DFT results

compound	case	theory	remark	result
CF3I/α-cristobalite SiO2(101), single-silanol density 4.9 nm⁻²	coverage 0.61 per nm², intact	rev-vdW-DF2//r2SCAN+rVV10	the same calculation in r2SCAN+rVV10 missed its lab check	binding energy to the surface (negative if bound) -0.30 eV
ScCl3 adsorbed on the H-precovered (10.3 nm⁻²), Al/Sc-terminated Al3Sc(111) surface	1.16 nm² cell	RPBE//rev-vdW-DF2	the same calculation in rev-vdW-DF2 missed its lab check on clean surfaces	ΔE_ads (negative for stable adsorption) -1.24 eV; weakening of adsorption relative to the clean surface (positive if weaker) 0.57 eV